DFT results

- rhombohedral BiAu3Br6 in R-3, rhombohedral: DFT-HSE06 calculated band gap 3.3 eV
- monoclinic CaAg4SnTe4 in P2/m, monoclinic: HSEsol calculated band gap 1.0 eV
- tetragonal Rb3HfF7 in P4/mbm, tetragonal: DFT-r2SCAN calculated band gap 5.9 eV
- orthorhombic SiNH in Iba2, orthorhombic: DFT-HSE06 calculated band gap 6.5 eV
- tetragonal LaAu2GaSi in I4mm, tetragonal: DFT-r2SCAN calculated band gap 0.0 eV
- tetragonal K2Ag4Se3 in P-4m2, tetragonal: DFT-PBE calculated band gap 1.9 eV
- Na2Br3Cl in R-3m: DFT-HSE06 calculated band gap 2.8 eV
- NaTlTaF7 in Cmcm: DFT-r2SCAN calculated band gap 5.4 eV